First-principles data

[r2SCAN] amorphous In-Ga-Zn oxide (In:Ga:Zn = 2:1:1), In atom (bonded to 5 O; 3.13 Å from the defect) at an O vacancy (charge 0; the missing O was bonded to 3 In; nearest metals In at 1.7 Å, In at 1.9 Å, In at 2.3 Å, In at 3.1 Å and Ga at 3.3 Å) (remark: not checked against measurements; a learned potential made the glass; with the core hole its sign may differ): initial-state In 1s binding-energy shift (relative to its element's mean in the defect-free film) = 0.05 eV, initial-state In 1s binding-energy shift (relative to the same atom without the defect) = 0.02 eV
[r2SCAN] amorphous mixed oxide of indium, gallium and zinc in the atomic proportions 3:1:1, In atom (bonded to 4 O and 1 H; to 5 O without the defect; 1.99 Å from the defect) at an O vacancy holding one H (charge +1; as H on metal; the missing O was bonded to 3 In; nearest metals In at 2.1 Å, In at 2.1 Å, In at 2.1 Å, Ga at 3.5 Å and In at 3.8 Å) (remark: not checked against measurements; a learned potential made the glass; without the cell's charged background, about 0.2 eV higher per unit of positive charge; with the core hole its sign may differ): initial-state In 1s binding-energy shift (relative to its element's mean in the defect-free film) = 0.30 eV, initial-state In 1s binding-energy shift (relative to the same atom without the defect) = 0.23 eV
[r2SCAN] amorphous mixed oxide of indium, gallium and zinc in the atomic proportions 3:2:1, In atom (neighbours O at 2.06, 2.07, 2.10 and 2.15 Å; H at 1.87 Å; nearest metal In at 3.32 Å; 1.87 Å from the defect) at an O vacancy holding one H (charge -1; as H on metal; the missing O was bonded to 3 In and 1 Ga; nearest metals Ga at 1.6 Å, In at 1.7 Å, In at 2.3 Å, In at 2.5 Å and Ga at 3.7 Å) (remark: not checked against measurements; a learned potential made the glass; it may ionize in a larger cell; metals trap two of the electrons, and in HSE06 such forms are almost never as stable as charge +1; without the cell's charged background, about 0.2 eV higher per unit of positive charge; with the core hole its sign may differ): initial-state In 1s binding-energy shift (relative to its element's mean in the defect-free film) = 0.06 eV, initial-state In 1s binding-energy shift (relative to the same atom without the defect) = -0.28 eV
[r2SCAN] a-InGaZnO4 model prepared by cooling at 270 K/ps, In atom (bonded to 6 O; 3.80 Å from the defect) at an O vacancy (charge 0; the missing O was bonded to 1 In, 2 Ga and 1 Zn; nearest metals In at 1.2 Å, Ga at 1.7 Å, Ga at 2.3 Å, Zn at 2.6 Å and In at 3.6 Å) (remark: not checked against measurements; a learned potential made the glass; with the core hole its sign may differ): initial-state In 1s binding-energy shift (relative to its element's mean in the defect-free film) = 0.12 eV, initial-state In 1s binding-energy shift (relative to the same atom without the defect) = 0.11 eV